With r2SCAN on r2SCAN+rVV10 geometries, we obtain for an unsupported 6-cation-layer Hf0.5Zr0.5O2 (101) slab cleaved from the tetragonal P42/nmc phase (hkl in the 3.6 × 3.6 × 5.2 Å setting, alternating-plane Hf/Zr ordering, unpassivated, 2 Dy-substituted Hf sites and 1 O vacancy per 45 Å² cell, dopants in the second cation layer) (remark: not checked against measurements) a Dy solution energy with bixbyite Dy2O3 as the Dy source and monoclinic HfO2 as the sink of -0.735 eV per Dy and a doping-induced change in the vacuum level difference (dopant-side surface minus opposite surface) of -1.09 eV.